Calculated properties

- Ti$_{3}$Ru$_{2}$Au (space group P4/mmm): r2SCAN cell volume per atom 15.3 Å3/atom